Simulation summary

r²SCAN+rVV10 gives MgCdTe₂ in Pm, #6 an effective mass of electrons of 0.16 m0.

r2SCAN meta-GGA gives Sr₂CaTeO₆ in R3̄, #148 an effective mass of electrons of 0.53 m0.

r²SCAN+U predicts that Co3CrO8 in Cc has an effective mass of electrons of 3.60 m0.

r²SCAN+rVV10 gives cubic BaHfS₃ an effective mass of electrons of 0.29 m0.

r2SCAN meta-GGA gives MgInRhO₄ in P4₁22, #91 an effective mass of electrons of 1.00 m0.

r²SCAN+rVV10 gives C₃H₁₀NBr in P2₁/m, #11 an effective mass of electrons of 1.10 m0.

r2SCAN meta-GGA gives K₂TlPuO₆ in Fm3̄m, #225 an effective mass of electrons of 1.10 m0.

r2SCAN meta-GGA predicts that Li₂CaNb₂O₇ in Imm2, #44 has an effective mass of electrons of 0.88 m0.